Computed values

crystal & symmetry & system & method & remark & result \\
\hline
lanthanum hexaboride (LaB$_6$) & No. 221 & neutral oxygen interstitial defect (O$_{i}$), supercell size: 28 atoms & SCAN & - & N(E) within ~0.4 eV of E$_F$ 0.134 states/eV per atom \\
Al1 Ga1 N1 P1 & No. 25 & zinc-on-gallium substitution (Zn$_{Ga}$), 1/8 substitution & GGA-PBE & - & N(E) within ~0.4 eV of E$_F$ 0.123 states/eV per atom \\
Ge1 Ni3 Pd3 Si2 & No. 174 & indium-on-silicon substitution (In$_{Si}$) (next to 6 Ni and 3 Pd), 25% In-doped & GGA-PBE & - & N(E) within ~0.4 eV of E$_F$ 0.372 states/eV per atom \\
C1 Si7 & No. 215 & neutral silicon antisite on the carbon site (Si$_{C}$), supercell size: 32 atoms & r²SCAN & - & N(E) within ~0.4 eV of E$_F$ 0.030 states/eV per atom \\
C1 Hf2 N2 Nb1 & No. 156 & neutral vacant carbon site (Vac$_{C}$), supercell size: 24 atoms & LAK & - & N(E) within ~0.4 eV of E$_F$ 0.300 states/eV per atom \\
Mg5AlIn & C2/m & - & LDA & - & N(E) within ~0.4 eV of E$_F$ 0.350 states/eV per atom \\
Al1 C1 Ta1 Ti1 & No. 186 & - & GGA-PBE & - & N(E) within ~0.4 eV of E$_F$ 0.351 states/eV per atom \\
delta-molybdenum mononitride & No. 186 & oxygen-on-nitrogen substitution (O$_{N}$) (site 2 of 2), 4.17% O-doped & GGA-PBE & - & N(E) within ~0.4 eV of E$_F$ 0.398 states/eV per atom \\
Al4 Ga4 N5 P3 & No. 121 & - & LDA & doubtful & N(E) within ~0.4 eV of E$_F$ 0.044 states/eV per atom \\
C2 Ta1 Zr1 & No. 123 & - & GGA-PBE & doubtful & N(E) within ~0.4 eV of E$_F$ 0.284 states/eV per atom \\
Co2 Fe1 Pt1 & No. 12 & nickel-on-cobalt substitution (Ni$_{Co}$), 8.33% Ni-doped & LDA & - & N(E) within ~0.4 eV of E$_F$ 1.182 states/eV per atom; near-E$_F$ spin polarization -32.78 %; total magnetic moment per cell 34.95 Bohr magnetons; maximum spin magnetic moment on a single atom 2.406 Bohr magnetons \\
C1 Ge1 Si2 & No. 156 & boron-on-silicon substitution (B$_{Si}$) (4-fold site), 1/18 substitution & GGA-PBE & doubtful & N(E) within ~0.4 eV of E$_F$ 0.206 states/eV per atom \\
tetragonal molybdenum monoboride & - & - & r²SCAN & - & N(E) within ~0.4 eV of E$_F$ 0.339 states/eV per atom \\
Ti1 W1 & No. 221 & neutral vacant tungsten site (Vac$_{W}$), supercell size: 32 atoms & GGA-PBE & - & N(E) within ~0.4 eV of E$_F$ 1.466 states/eV per atom \\
Nb1 S6 Sn2 & No. 164 & - & LDA & - & N(E) within ~0.4 eV of E$_F$ 0.259 states/eV per atom \\
Al1 Ba1 Cd1 Si2 & No. 156 & neutral vacant cadmium site (Vac$_{Cd}$), supercell size: 30 atoms & GGA-PBE & - & N(E) within ~0.4 eV of E$_F$ 0.353 states/eV per atom \\
As1 Cu1 Si1 Zr1 & No. 129 & - & GGA-PBEsol & - & N(E) within ~0.4 eV of E$_F$ 0.207 states/eV per atom \\
C3 Ge3 Si5 Sn1 & No. 6 & - & LDA & - & N(E) within ~0.4 eV of E$_F$ 0.101 states/eV per atom \\
Ca2 Ga1 Sn1 & No. 38 & neutral vacant gallium site (Vac$_{Ga}$), supercell size: 28 atoms & GGA-PBEsol & - & N(E) within ~0.4 eV of E$_F$ 0.441 states/eV per atom \\
Cu2CdSnO4 & P312 & - & r²SCAN & doubtful & N(E) within ~0.4 eV of E$_F$ 0.142 states/eV per atom \\
chromium(II) selenide (CrSe) & No. 194 & (11$\bar{2}$0)-oriented surface, film 7.4 angstroms in thickness & GGA-PBEsol & not the ground state & N(E) within ~0.4 eV of E$_F$ 0.732 states/eV per atom; near-E$_F$ spin polarization 34.18 %; maximum spin magnetic moment on a single atom 3.256 Bohr magnetons \\
RuBr3 & P63/mcm & - & r2SCAN+rVV10 & - & N(E) within ~0.4 eV of E$_F$ 0.558 states/eV per atom \\
aluminum antimonide (AlSb) & - & neutral aluminum antisite on the antimony site (Al$_{Sb}$) in a sheet, supercell size: 36 atoms & WC & - & N(E) within ~0.4 eV of E$_F$ 0.483 states/eV per atom \\
Co1 Ir1 Si4 & No. 166 & neutral cobalt self-interstitial (Co$_{i}$), supercell size: 24 atoms & GGA-PBE & - & N(E) within ~0.4 eV of E$_F$ 0.338 states/eV per atom \\